Computed values

crystal  functional  remark  log10 of the forward rate coefficient in s⁻¹ at 200 °C  log10 of the forward rate coefficient in s⁻¹ at 300 °C  log10 of the forward rate coefficient in s⁻¹ at 400 °C  log₁₀(k_−1/s⁻¹), reverse step, per site with θ = 1 for each reacting adsorbate, T = 300 °C
decomposition of surface-bound CH3C(C)C(CH)CH3 to surface-bound CH3C(C)C(C)CH3 and hydrogen adatom on Ru(10-11)  harmonic transition-state theory on optB88-vdW//rev-vdW-DF2  the same calculation in rev-vdW-DF2 missed its lab check on barriers  9.6  10.3  10.8  5.3